DFT results

Na4Cu2TiGeO8 (space group P-1) | r2SCAN+U | theoretical density 4.65 g/cm3 | energy above the convex hull of competing phases 53 meV/atom
Cd2SnP2Se (space group I-4m2) | r²SCAN | theoretical density 5.05 g/cm3 | energy above the convex hull of competing phases 23 meV/atom | cohesive energy Ec 2.80 eV atom⁻¹
sodium copper titanium oxide (NaCu3Ti2O6) (space group C2/m) | r2SCAN+U | theoretical density 4.71 g/cm3 | energy above the convex hull of competing phases 2 meV/atom
chromium molybdenum nitride (Cr3Mo8N12) (space group P-31m) | r²SCAN | theoretical density 8.12 g/cm3 | energy above the convex hull of competing phases 131 meV/atom | cohesive energy Ec 5.43 eV atom⁻¹ | D(EF) 0.20 per eV per atom
magnesium titanium nitride (MgTi2N3) (space group Immm) | r²SCAN | theoretical density 4.70 g/cm3 | energy above the convex hull of competing phases 4 meV/atom | cohesive energy Ec 5.94 eV atom⁻¹ | D(EF) 0.26 per eV per atom
scandium tantalum oxide (ScTaO4) (space group Cmmm) | r²SCAN | theoretical density 6.76 g/cm3 | energy above the convex hull of competing phases 52 meV/atom | cohesive energy Ec 7.32 eV atom⁻¹
tantalum zinc aluminum germanide (Ta2Zn3Al14Ge) (space group P2_1/m) | r²SCAN | theoretical density 5.30 g/cm3 | energy above the convex hull of competing phases 72 meV/atom | cohesive energy Ec 3.80 eV atom⁻¹ | D(EF) 0.35 per eV per atom
Zr6TiN6H2 (space group R-3m) | r²SCAN | theoretical density 6.80 g/cm3 | energy above the convex hull of competing phases 33 meV/atom | D(EF) 0.20 per eV per atom